Computed values

hydroxylated monoclinic ZrO2(-111), with 4.5 bridging OH per nm², surface Zr atom (bonded to 6 O, and to F of the adsorbate; 1.6 Å below the adsorbate-free surface's top heavy atom) beside reacted CF3COOH (split into C2F3O2 (on Zr) and H (on O)), coverage 0.75 per nm² / HSE06 ΔSCF on r2SCAN+rVV10 geometries (remark: its lab check passed, but had no case like this; other products may be lower; less sure for a transition metal in a compound) / ΔEB(Zr 3d5/2) relative to the substrate line -0.26 eV